First-principles data

Crystal & Space group & System & Method & Remark & Electron effective mass m* [m_e] \\
\hline
PtTeSe4 & P-1 & sheet, 3 layers & optB88-vdW & doubtful: the gap is so narrow that the bands may be inverted & 0.44 \\
orthorhombic Cd$_2$Hg$_4$Zn$_6$Te$_9$Se$_3$ & Fmm2, No. 42 & - & r2SCAN & - & 0.06 \\
monoclinic Cu$_2$Ga$_2$Te$_3$S & C2, No. 5 & - & mBJ & - & 0.16 \\
tetragonal Na$_2$HgSnSe$_4$ & I-4, No. 82 & - & r2SCAN & - & 0.24 \\
orthorhombic BaSrAl$_4$S$_8$ & C222, No. 21 & - & vdW-DF2 & - & 0.34 \\
CdMg4ZnO6 & Cm & - & r2SCAN & - & 0.33 \\
monoclinic ordered PbS$_{0.25}$Se$_{0.75}$ & P2$_1$/m, No. 11 & - & WC & doubtful & 0.12 \\
tetragonal Tl$_2$MnSiSe$_4$ & I-42m, No. 121 & - & r2SCAN+rVV10 & not the ground state & 0.31 \\
SrGeOSe2 & P212121 & - & r2SCAN+rVV10 & - & 0.35 \\
Mg2Zn4Se4TeS & Cm & - & r2SCAN & - & 0.17 \\
tetragonal Cs$_2$PoCl$_2$Br$_4$ & I4/mmm, No. 139 & - & r2SCAN+SOC & - & 1.61 \\
tetragonal CsNaPo & P4/nmm, No. 129 & - & PBEsol & - & 0.17 \\
monoclinic In$_2$Al$_2$Ga$_2$Te$_5$Se & Cm, No. 8 & - & r2SCAN+D3(BJ) & - & 0.21 \\
In3GaSe4 & Cm & - & r2SCAN+rVV10 & - & 0.12 \\
orthorhombic Pb$_2$CdS$_3$ & Imm2, No. 44 & - & LDA & - & 0.23 \\
orthorhombic ordered GeS$_{0.25}$Se$_{0.75}$ & Cmc2$_1$, No. 36 & 2D sheet, 1 layer & LDA & - & 0.18 \\